DFT results

Ti₈GaN₄ (titanium gallium nitride) [#87]; PBEsol; ΔHf: -1.40 eV atom⁻¹
C14H10As4 [P-1]; rVV10; ΔHf: 0.08 eV atom⁻¹
InGeTe₃ [#162]; r²SCAN (remark: doubtful: it includes the strain energy of another functional's geometry); ΔHf: -0.27 eV atom⁻¹
BaPtO3 [Cmcm]; LDA (remark: doubtful: it includes the strain energy of another functional's geometry); ΔHf: -1.89 eV atom⁻¹
GaBiTe₂ (gallium bismuth telluride) [#166]; r²SCAN; ΔHf: -0.21 eV atom⁻¹
HgRhF₆ (mercury rhodium fluoride) [#148]; HSE06; ΔHf: -1.61 eV atom⁻¹
WPBi [#139]; rev-vdW-DF2; ΔHf: -0.04 eV atom⁻¹
Hf₂GeAs₃ [#115]; HSE06; ΔHf: -0.82 eV atom⁻¹